Task: estimate the r2SCAN+U result for trigonal ScCrTeO6 in No. 163.
Answer: largest atomic moment 2.42 μB, magnetisation 0.00 T and lead of parallel spins over the best other order -7 meV per magnetic atom

Task: estimate the DFT-HSE06 result for tetragonal Hf4NiBi2 in No. 140.
Answer: calculated band gap 0.0 eV

Q: What does r2SCAN+rVV10 give for orthorhombic Cs4Mg3Cl10 in No. 64?
A: The calculated band gap is 5.8 eV.

Q: What does DFT-r2SCAN give for monoclinic tristrontium tungstate in No. 14?
A: The formation energy is -3.0 eV per atom.

Q: What does DFT-r2SCAN give for orthorhombic CaNiAl4 in No. 51?
A: The density is 3.29 g/cm³, the energy above competing phases is 3 meV/atom, the cohesive energy is 3.97 eV/atom and the states at Fermi level is 0.22 per eV per atom.

Q: What does DFT-r2SCAN give for SiTe in Cmc21?
A: The volume is 30 Å³ per atom.

Task: estimate the DFT-r2SCAN result for Sc4NiAl in F-43m.
Answer: volume 20 Å³ per atom

Task: estimate the r2SCAN+rVV10 result for the (100) half-Heusler yttrium palladium bismuthide surface.
Answer: surface energy 1.2 J/m²

Task: estimate the RPBE result for the (10-11) rhombohedral Ir3Te8 surface in No. 148.
Answer: adsorption energy of H by RPBE -0.62 eV, adsorption energy of O by RPBE 1.46 eV and adsorption energy of H less that of O by RPBE -2.08 eV

Q: What does DFT-r2SCAN give for Zr4CuO2 in Cmcm?
A: The volume is 15 Å³ per atom.

Q: What does DFT-r2SCAN give for the (51-1) monoclinic Fe8Co2Si surface in No. 12?
A: The surface energy is 2.4 J/m².

Q: What does DFT-r2SCAN give for the (210) tetragonal Zr2Ni2Ag surface in No. 127 (without spin polarization)?
A: The work function is 4.2 eV.